| compound | symmetry | case | method | remark | result |
|---|---|---|---|---|---|
| thermal ALD of Ir on Ir(111) from Ir(EtCp)(cod), then N2O | - | doses: 10 Pa for 2 s then 100 Pa for 10 s, with 5 s purges, cod: 1,5-cyclooctadiene | a mean-field microkinetic model on r²SCAN+rVV10//rev-vdW-DF2 (worse than guessing on published processes) | this model missed its lab check; the model has no sink for the precursor's carbon, so any that stays limits growth; no growth of Ir, with solid C favoured; that may be false, as this functional puts deposition too far uphill | net Ir growth per cycle (100 °C) 0.00 atoms/nm²; net Ir growth per cycle (200 °C) 0.00 atoms/nm²; net Ir growth per cycle (300 °C) 0.00 atoms/nm² |
| orthorhombic Pca2₁ HfO2 | - | (111) film at -2% biaxial strain | r²SCAN+rVV10 | - | volume per cation site 32.32 Å³; mean polar displacement of the anions from their fluorite sites 0.299 Å; mean in-plane stress (positive if tensile) -9.1 GPa |
| gaseous tris(dimethylamido)(methyl)tin (SnMe(NMe2)3) | - | C atom (bonded to 3 H and N; one of 6 alike), isolated molecule | r²SCAN on r²SCAN+rVV10 geometries | - | Bader charge of C (ground state) 0.35 e; Bader charge of C (with the core hole, counting its charge) -0.74 e; range of the initial-state C 1s shifts over the like atoms (highest less lowest) 0.17 eV |
| amorphous In2O3 | - | O atom (bonded to 3 In; 3.33 Å from the defect) at an O vacancy holding one H (charge +1; as H on metal; the missing O was bonded to 4 In; nearest metals In at 2.0 Å, In at 2.5 Å, In at 2.6 Å, In at 3.0 Å and In at 3.7 Å) | LAK on r²SCAN geometries | such values missed their lab check; a learned potential made the glass | quadrupole coupling C_Q of ¹⁷O 5.39 MHz |
| Langmuir–Hinshelwood step CoCl* + H* → Co* + HCl* on the Al/Co-terminated (110) face of CoAl | - | - | optB88-vdW//rev-vdW-DF2 | this method puts whole depositions too far uphill; the program warned about an electronic state | reaction energy (each species adsorbed separately) 1.97 eV |
| wurtzite zinc(II) oxide | P63mc, #186 | substitutional As on the Zn site (AsZn), charge +2, spin 1/2, about C3v symmetry, nucleus: Zn with 4 O at 1.94 to 2.16 Å, 3.35 Å from the atom with the most spin, mean of 3 alike | r²SCAN on HSE06 geometries | this charge is never the stable one; the isotropic part lacks core polarization | isotropic ⁶⁷Zn hyperfine coupling a 2.64 MHz; axial ⁶⁷Zn hyperfine coupling b (A∥ = a + 2b) 0.26 MHz |
| diamond cubic Si | Fd-3m | As on Si's site next to interstitial C, charge 0, spin 1/2, about Cs symmetry | PBEsol on HSE06 geometries | sensitive to the k-mesh | net spin on all the As atoms 0.00 electrons; net spin on all the C atoms 0.37 electrons; net spin on all the Si atoms 0.63 electrons |
| chd adsorbed on Al-terminated Al3Ti(110) | - | chd: 1,3-cyclohexadiene | detailed balance with unit sticking on optB88-vdW//rev-vdW-DF2 | the same calculation in rev-vdW-DF2 missed its lab check on binding energies | log10 of the desorption rate constant in s⁻¹ (200 °C) 8.5; log10 of the desorption rate constant in s⁻¹ (300 °C) 9.9; log10 of the desorption rate constant in s⁻¹ (400 °C) 10.8 |
| the reaction MoN(CO)* → Mo(CO)* + N* on Mo/N-terminated β-Mo2N(001) | - | - | harmonic transition-state theory on rev-vdW-DF2 | this method missed its lab check on barriers; the saddle has no imaginary mode on a rigid slab | log10 of the forward rate constant in s⁻¹ (200 °C) 5.5; log10 of the forward rate constant in s⁻¹ (300 °C) 6.7; log10 of the forward rate constant in s⁻¹ (400 °C) 7.5; log10 of the backward rate constant in s⁻¹ (300 °C, per site at unit coverages) 7.8 |
| two-atom system of uncharged P and Cd in free space | - | lowest electronic state found, spin-unrestricted | scalar-relativistic LDA | unlike r2SCAN's | net number of unpaired spins (2.2 Å apart) 1 |
| isolated Mo adatom on a pseudomorphic Ir monolayer on Rh(111) | - | - | GGA-PBEsol | the added element's arrangement is assumed | distance to the nearest Ir atom (at its lowest site) 2.34 Å; height above the clean surface's outermost atom (at its lowest site) 1.76 Å; Bader charge (at its lowest site) 0.77 e; magnitude of its Hirshfeld spin moment (at its lowest site) 0.00 μB; energy in the hcp hollow less that in the fcc hollow -0.213 eV |
| electron-impact cracking of InBrI gas to InI⁺ + Br + 2e⁻ | - | - | B2GP-PLYP-D3(BJ)//ωB97X-D3(BJ) | not checked against measurements | thermochemical threshold energy at 0 K 10.24 eV |
| amorphous 10:1:1 indium-gallium-zinc oxide | - | O atom (bonded to 4 In; 3.18 Å from the defect) at interstitial H (charge -1; as a hydroxyl; nearest metals In at 2.4 Å, In at 2.5 Å, In at 2.6 Å, In at 2.9 Å and In at 3.1 Å) | r²SCAN | not checked against measurements; a learned potential made the glass; it may ionize in a larger cell; metals trap two of the electrons, and in HSE06 such forms are almost never as stable as charge +1; without the cell's charged background, about 0.2 eV higher per unit of positive charge; with the core hole its sign may differ | initial-state O 1s binding-energy shift (relative to its element's mean in the defect-free film) 0.43 eV; initial-state O 1s binding-energy shift (relative to the same atom without the defect) -0.17 eV |
| bare Cu(111) following iodine adsorption, 6.1 × 10¹⁴ cm⁻² I added | - | 0.66 nm² cell | r²SCAN+rVV10 | - | mean Bader charge before the modification (surface Cu bonded to 1 I of the added atoms) -0.03 e; mean Bader charge after the modification (surface Cu bonded to 1 I of the added atoms) 0.08 e; mean length of the intact back bonds to Cu before the modification (surface Cu bonded to 1 I of the added atoms) 2.513 Å; mean length of the intact back bonds to Cu after the modification (surface Cu bonded to 1 I of the added atoms) 2.512 Å |
| freestanding (101)-oriented Hf0.5Zr0.5O2 thin film 8 cation layers thick, cut from the ferroelectric orthorhombic Pca2_1 phase | - | polar axis c, Hf and Zr in alternate planes, bare | HSE06 on r²SCAN+rVV10 geometries | not checked against measurements; the k-mesh can miss a band edge | ionisation energy (polarization's positive face) 5.16 eV; ionisation energy (polarization's negative face) 7.42 eV; electron affinity (polarization's positive face) 1.55 eV; electron affinity (polarization's negative face) 3.81 eV; theoretical band gap (counting any surface states) 3.61 eV |
| gaseous TaEtCl3 | - | name: trichloro(ethyl)tantalum | binary-encounter-Bethe (BEB) theory on Hartree-Fock orbitals with an ωB97M-V threshold | not checked against measurements; Hartree-Fock's electronic state may differ from DFT's | peak total electron-impact ionization cross section 18.6 Å²; electron energy at the peak of the ionization cross section 72 eV |
| N_O in the TaC(001)/m-HfO2(001)/TaC(001) stack | - | 9.1 Å from the electrode's outer plane at interface 1, in the monoclinic HfO2, at a site bonded to 3 Hf, 7.5×10¹³ per cm² | r²SCAN | one site in one model | charge state at the electrode's Fermi level -1 e; number of Bader electrons that the electrode gains from the defect -0.36; Bader charge of the N atom -1.68 e; length of the N atom's shortest bond, to Hf 1.99 Å |
| transition state in the aqueous cleavage of the Ge-H bond of Ge(SiH3)(OH)2-H (a cluster model of SiGe) by HF | - | 3 further explicit waters, etchant at 1 mol/L, direct path with no adduct; at this point: Ge-F forms, Ge-H breaks and H transfer | ωB97M-V/SMD//B3LYP-D4 | - | Ge-H Wiberg bond order (bond to the leaving group) 0.34; intrinsic atomic orbital charge on the central Ge 1.26 e; intrinsic atomic orbital charge on the leaving H -0.23 e; Ge-F Wiberg bond order (forming bond) 0.48 |
| layered hexagonal (held flat) Al0.75Sc0.25N with compensating vacancies on 4.17% of the cation sites and compensating vacancies on 4.17% of the N sites | - | stress-free, one quasi-random Al34Sc12N46 cell | GGA-PBEsol | not checked against measurements | energy relative to the wurtzite phase 38.7 meV per formula unit |
| β-Si3N4(0001) bearing 6.0 NH2 groups and 6.0 NH groups per nm² | - | reaction N-H* + SiH3(NiPr2) → N-SiH3* + HNiPr2 (first ligand exchange), 1.50 nm² cell | r²SCAN+rVV10 | this method missed its lab check on barriers | activation barrier (from the adsorbed state) 1.37 eV; transition-state energy (relative to the separated reactants) 0.84 eV; reverse barrier (from the adsorbed products) 1.53 eV; overall barrier (largest rise from any state to a later one, desorption included) 1.37 eV |
| adsorbate-free W(110) | - | surface W atom (bonded to 10 W, and to Cl and Hf of the adsorbate; 0.1 Å above the adsorbate-free surface's top heavy atom; one of 3 alike) beside intact adsorbed HfCl4, coverage 0.88 per nm² | RPBE ΔSCF on r²SCAN+rVV10 geometries | its lab check passed, but had no case like this | core-level W 4f7/2 binding energy (from the Fermi level, calibrated to one measured line) 31.32 eV; core-level W 4f7/2 binding-energy shift (relative to the substrate's own line) -0.07 eV |
| the aqueous equilibrium [Au(H2O)4]³⁺ + C2H2N3⁻ ⇌ [Au(C2H3N3)(OH)(H2O)2]²⁺ + H2O | - | ligand, in any protonation state: 1,2,4-triazole | LC-ωPBE-D3(BJ)/SMD//B3LYP-D4 with no outer waters | the same calculation in ωB97M-V/SMD missed its lab check; the method's mean absolute error on like measurements is 8.8 log units | log10 of the binding constant at 25 °C 48.8 |
| CoCp2 adsorbed on bare cubic TaN(100), distorted | - | coverage 0.65 per nm², intact | rev-vdW-DF2 | partly dissociated, with a bond stretched by over 18%; the thin slab distorts; the surface is metastable, as it has a lower form | shortest bond from adsorbate Co to surface Ta 2.47 Å |
| wurtzite-structure AlN with 25% of its cation sites occupied by Nd | - | stress-free, one quasi-random Al36Nd12N48 cell, uniform polarization reversal through the layered hexagonal structure | LDA | not checked against measurements | switching barrier 266.7 meV per formula unit; energy of the reversed state relative to the start, with the dopants left in place 15.3 meV per formula unit; spontaneous polarization (half the charge switched along c) 115.7 μC/cm² |